Simulation summary

At the one-shot HSE06 on r²SCAN+rVV10 orbitals and geometries level, a freestanding (100)-oriented nonpolar Pbcn Hf0.5Zr0.5O2 thin film with a thickness of 6 cation layers (indices based on a 4.9 × 5.7 × 5.2 Å unit cell, alternating Hf/Zr layers, 1 NH substituted for O per 30 Å² on each side) (remark: not checked against measurements; the bare film is only metastable; it may have no barrier to the lower form; only metastable) shows a formation energy per NH replacing one O of the pristine slab, using NH3 and producing H2O (negative if favorable) of 1.133 eV.
According to one-shot HSE06 on r²SCAN+rVV10 orbitals and geometries, a Pca2_1 ZrO2 (101) slab in vacuum (8 cation layers) (c-axis polarization, per 37 Å² cell: 1 extra OH⁻ on the positive side, 1 extra H⁺ on the negative side) (remark: not checked against measurements; the bare film is only metastable) has a ΔE_rxn per pair of charges added to the faces (clean-slab reference, H2O consumed, exothermic if negative) of -2.894 eV.
According to PBEsol on r²SCAN+rVV10 geometries, a Pca2_1 HfO2 (101) slab in vacuum (8 cation layers) (polar c axis, 3 O adsorbed as peroxide per 36 Å² cell on each surface) (remark: not checked against measurements; includes the effect of the field from its faces' net charge; the bare film is only metastable) has an E_ads per O bound as peroxide (vs. bare film + O2, negative if favorable) of 0.163 eV.